A 2D sheet of monoclinic S1 Te1 W1 [C2/m, #12] (layer count 2) was studied in r2SCAN, where its average electron effective mass equals 0.53 m_0.
A sheet of δ-GaSe [P63mc] (3 layers) was studied in PBE+D3(BJ), where its hole eff. mass (directional harmonic avg.) equals 1.784 m_0.
Within PBEsol, monoclinic Al3 In1 O6 [Pc, #7] is found to have an average electron effective mass of 0.32 m_0.
Within PBEsol, neutral Ru on the W site (RuW) (site 2 of 2) in orthorhombic Ir1 O8 Ru1 W2 [Cmm2, #35] (pure-element reservoirs, 24-atom supercell) is found to have a formation energy E_f of 2.39 eV.
Neutral Sn on the Ge site (SnGe) (site 3 of 5) in triclinic Ge5 Si5 Sn4 [P1, #1] (28-atom host supercell) was studied in PBEsol, where its density of states within about 0.4 eV of the Fermi energy equals 0.051 states/eV per atom.
In experiments on Hf (P63/mmc), the work function is 3.53 eV (thermionic). Within PBEsol, the (101̄0) surface of hcp Hf [P6₃/mmc, #194] (thickness t = 11.0 Å) is found to have a work function φ of 3.98 eV.
Within LDA, neutral H in an interstitial position (Hᵢ) in trigonal Ag5 O6 Pb2 [P3̄1m, #162] (pure-element reservoirs, 26-atom supercell) (remark: doubtful: it includes the strain energy of another functional's geometry) is found to have a formation energy E_f of -0.99 eV.
Rb2K2OBr2 [Imm2] was studied in PBE, where its E_form equals -1.48 eV atom⁻¹.